First-principles data

| Compound | Space group | Case | experimental value | Functional | Result |
|---|---|---|---|---|---|
| BaGe2 | Pnma | - | density 5.14 g/cm³ (orthorhombic BaSi2 type) | r²SCAN+rVV10 | calculated density 5.22 g/cm³; decomposition energy ΔEd (compound minus competing phases) -48 meV atom⁻¹; cohesive energy Ec 4.09 eV/atom |
| CdAu2GeS4 | Pna2_1 | (100) surface | - | DFT-r2SCAN | ionization potential 6.1 eV |
| Sm5Ru2 | C2/c | - | - | DFT-r2SCAN | mean atomic volume 27 A^3/atom |
| Mn2VO5 | Pnma | - | - | DFT-r2SCAN | formation energy -2.3 eV/atom |
| Zr5N2 | C2/m | - | - | DFT-r2SCAN | formation energy -1.2 eV/atom |
| La4Mg3Rh2 | P2/m | - | - | DFT-r2SCAN | G 20 GPa; Young's modulus of elasticity 52 GPa |
| LaNi4Zn8 | I4/mmm | - | - | phonons alone in r²SCAN, at 300 K | r2SCAN electron mean free path at room temperature 4.5 nm |
| ZnFeGe2O6 | C2/c | - | - | r²SCAN+U | net magnetic moment μ 0.0 Bohr magnetons per atom |
| Gd3SbO7 | Cmcm | - | - | Meep, on r²SCAN with the gap of HSE06 | WGP extinction ratio at 193 nm 11.4 dB; WGP transmission T (λ = 193 nm) 46 % |
| chalcopyrite CuGaTe2 | I-42d | - | thermal conductivity 0.064 W/(cm K) (chalcopyrite) | DFT-r2SCAN | r2SCAN phonon thermal conductivity in the a direction at room temperature from Boltzmann transport theory 11.86 W/m-K; r2SCAN lattice thermal conductivity κL in the b direction at room temperature from the phonon Boltzmann equation 11.86 W/m-K; phonon thermal conductivity along the c axis at room temperature from r2SCAN Boltzmann transport calculations 11.82 W/m-K; mean free path above which phonons carry half of the heat at room temperature (Boltzmann transport, r²SCAN) 175.7 nm; isotope-pure κph at room temperature, averaged over directions (BTE, r2SCAN) 12.09 W/m-K; 4ph scattering rate Γ_4ph normalised by the total rate for heat-carrying modes at room temperature (BTE with r2SCAN force constants) 14.9 % |
| Sr2Sb2O7 | Imma | - | - | r²SCAN+U | mean atomic volume 14 A^3/atom |
| Tb2SeS | R-3m | - | - | DFT-r2SCAN | ω_log (r2SCAN) 11.8 meV; intrinsic London penetration depth calculated with r²SCAN 57 nm; r2SCAN superconducting coherence length in the clean limit 2392 nm; λ⟨ω²⟩ (r2SCAN) 102 meV² |
| HfSnSe3 | Pnma | - | - | r²SCAN+rVV10 | calculated density 6.61 g/cm³; decomposition energy ΔEd (compound minus competing phases) 1 meV atom⁻¹; cohesive energy Ec 4.77 eV/atom |
| HfMo2O8 | P-3m1 | - | - | r²SCAN+rVV10 | calculated density 4.91 g/cm³; decomposition energy ΔEd (compound minus competing phases) 27 meV atom⁻¹; cohesive energy Ec 6.32 eV/atom |
| Ca2PdZn2 | Immm | (011) surface | - | DFT-r2SCAN | specific surface energy 0.8 J/m2 |
| NaCo2(SeO4)2(OH)·H2O | Cm | - | - | r²SCAN+U | net magnetic moment μ 0.0 Bohr magnetons per atom |